Calculated properties

Q: What does PBE+D3 give for NaLiS (F$\bar{4}$3m)?
A: The volume is 19.1 Å³ per atom.

Q: What does HSE06 give for $\mathrm{B_{C}}$ (site 2 of 3) in tin carbide (SnC) (P6$_3$mc) (sublattice concentration 1/24) (remark: doubtful)?
A: The calculated widest gap near the Fermi level is 1.354 eV, the net spin moment of the cell is 0.000 μB and the largest spin moment on one atom is 0.000 μB.

Task: estimate the PBEsol result for the HfZrN(100) surface (Pmn2$_1$) (film 4.9 angstroms in thickness).
Answer: work function 3.49 eV

Task: estimate the PET-MAD-S 1.6+D3(BJ) (machine-learned potential) result for a nanosheet of MgAu$_2$SiS$_4$ (Pmn2$_1$) (number of layers: 2).
Answer: cleavage energy 0.42 J/m²

Q: What does PBEsol give for the CoPtGeSi(100) surface (Pmn2$_1$) (film 5.2 angstroms in thickness)?
A: The calculated band gap is 0.00 eV.

Q: What does LDA give for Si$_2$CGe (Pmc2$_1$)?
A: The density of states within about 0.4 eV of the Fermi level is 0.099 states/eV per atom.

Q: What does MACE-MPA-0 (machine-learned potential) give for Mg$_2$Cd$_3$ZnO$_6$ (C2/m)?
A: The formation energy is -1.72 eV per atom.

Task: estimate the r2SCAN+rVV10 result for $\mathrm{Ge_{C}}$ in Hf$_2$TiCN$_2$ (P3m1) (sublattice concentration 1/4).
Answer: density of states within about 0.4 eV of the Fermi level 0.286 states/eV per atom

Q: What does PW91 give for Cs2PdHgI5Cl (Fmm2) (remark: doubtful: the cell and its end members may not have kept one structure)?
A: The energy of mixing from Cs2PdHgCl6 and Cs2PdHgI6 in the I4/mmm structure is 4.460 meV/atom.

Task: estimate the PBE result for the diamond-cubic germanium(110) surface (Fd$\bar{3}$m) (8.0-Å-thick slab passivated with hydrogen).
Answer: surface energy relative to the bulk and H2 molecules 0.354 J/m²

Task: estimate the PBE+D3(BJ) result for $\mathrm{Sb_{Te}}$ (site 2 of 3) in ordered PtS$_{0.5}$Se$_{0.75}$Te$_{0.75}$ (P3m1) (sublattice concentration 1/9).
Answer: lattice constant a 3.840 Å, lattice constant c 19.25 Å, mean distance from the doped site to its 3 nearest neighbours 2.619 Å and change in volume per atom -0.168 %

Q: What does PBEsol give for the (100) surface of MnFeB2 (Pmn21) (5.9 Å film)?
A: The mean distance to the nearest neighbour is 1.913 Å, the distance between the film's outermost nuclei is 4.437 Å and the shortest distance between two atoms is 1.750 Å.

Task: estimate the PBE result for a neutral Te vacancy (next to 4 Ca and 2 Pb) in CaPbTe2 (P4/mmm) (32-atom cell) (remark: doubtful: the moment doesn't fit the electron count, so bands are partly filled on this k-mesh).
Answer: net spin moment of the cell 0.500 μB and largest spin moment on one atom 0.040 μB

Q: What does PET-OMat-S (machine-learned potential) give for the NbW$_2$Mo$_2$(010) surface (Fmm2) (film 6.7 angstroms in thickness)?
A: The surface energy is 2.89 J/m².

Q: What does PBEsol give for B2 MgTl (Pm$\bar{3}$m)?
A: The lattice constant a is 3.616 Å.
Measurements on MgTl (Pm-3m) find a = 3.635 Å (CsCl type (B2)).

Task: estimate the revPBE result for $\mathrm{Hf_{Ta}}$ in TaCuS$_2$ (P6$_3$mc) (sublattice concentration 1/8) (remark: doubtful: it includes the strain energy of another functional's geometry).
Answer: substitution energy -1.10 eV

Task: estimate the PBE result for the ordered Hf$_{0.5}$Ti$_{0.5}$O$_2$(100) surface (Pmn2$_1$) (film 3.9 angstroms in thickness).
Answer: mean distance to the nearest neighbour 1.844 Å, distance between the film's outermost nuclei 2.454 Å and shortest distance between two atoms 1.815 Å

Task: estimate the SevenNet-l3i5 (machine-learned potential) result for the (110) surface of Fe3Ni (Fm-3m) (7.9 Å film).
Answer: surface energy 1.86 J/m²

Task: estimate the LDA result for In$_2$Ga$_4$AsSb$_5$ (Pm) (remark: doubtful: it includes the strain energy of another functional's geometry).
Answer: formation energy -0.10 eV per atom

Task: estimate the PBE result for the Fe$_2$GaN(100) surface (P2$_1$) (film 12.2 angstroms in thickness) (remark: doubtful).
Answer: work function 4.11 eV

Q: What does PBEsol give for $\mathrm{V_{N}}^{0}$ (site 1 of 4) in Sc$_5$InN$_6$ (P2/m) (24-atom cell, chemical potentials of the pure elements)?
A: The formation energy is 2.38 eV.

Q: What does PBEsol give for the R-manganese dioxide(001) surface (film 4.6 angstroms in thickness) (remark: not the ground state)?
A: The largest spin moment on one atom is 2.815 μB.

Task: estimate the PBEsol result for Cs$_2$AgInBrCl$_5$ (I4mm).
Answer: electron effective mass 0.24 electron masses

Q: What does PBEsol give for the (110) surface of HfNiSi (F-43m) (8.1 Å film)?
A: The ionization energy is 4.05 eV.

Task: estimate the PBE result for the (101) surface plane of ditungsten boride (W$_2$B) (I4/mcm) (film 5.4 angstroms in thickness).
Answer: mean distance to the nearest neighbour 2.302 Å, distance between the film's outermost nuclei 3.838 Å and shortest distance between two atoms 2.281 Å

Q: What does PBEsol give for a thin film exposing the (11$\bar{2}$0) face of ordered Mg$_{0.5}$Zn$_{0.5}$Se (film thickness ~8 Å, {110}-oriented with respect to the parent cubic axes, Te in place of the outermost Se)?
A: The mean distance to the nearest neighbour is 2.453 Å, the height between the outermost atoms is 7.312 Å and the distance from a replaced site to the nearest atom of the rest of the film is 2.546 Å.

Task: estimate the r2SCAN result for the LaSO(110) surface (Cmce) (film 8.1 angstroms in thickness).
Answer: mean distance to the nearest neighbour 2.197 Å, distance between the film's outermost nuclei 7.212 Å and shortest distance between two atoms 2.088 Å

Q: What does PBE give for $\mathrm{In_{Te}}^{0}$ (next to 2 Bi and 1 In) in a sheet of BiIn$_2$SbTe$_6$ (supercell size: 20 atoms) (remark: doubtful)?
A: The work function is 4.15 eV.

Task: estimate the PBEsol result for the (001) surface of NbPdSi (Pnma) (7.4 Å film).
Answer: density of states within about 0.2 eV of the Fermi level 0.819 states/eV per atom

Q: What does SevenNet-0 (machine-learned potential) give for Mg3ZnS2O2 (Cmmm)?
A: The elastic Debye temperature is 563.0 K.

Q: What does r2SCAN give for $\mathrm{Ta_{Ti}}$ (site 3 of 3) in VTi$_3$Si$_4$ (Pmmm) (sublattice concentration 1/12) (remark: doubtful: it includes the strain energy of another functional's geometry)?
A: The substitution energy is 0.66 eV.

Q: What does TPSS give for the (110) surface plane of rubidium auride (RbAu) (Pm$\bar{3}$m) (film 11.9 angstroms in thickness)?
A: The electron affinity is 2.50 eV.